Simulation summary

Formula	System	Method	Remark	Spin density integrated over the atom's Voronoi cell [electrons]	s-orbital spin population in the atom's PAW sphere [electrons]	p-orbital spin population in the atom's PAW sphere [electrons]	d-projected spin magnetization within the atom's PAW sphere [electrons]
c-Si	defect pair of a substitutional Zn impurity and a substitutional In impurity, charge 0, spin 1/2, about Cs symmetry, nucleus: In with 3 Si at 2.52 to 2.54 Å and 1 Zn at 2.89 Å, part of the defect, 3.94 Å from the atom with the most spin	DFT-HSE06	the cell is far too small for this state	0.017	-0.002	0.027	0.008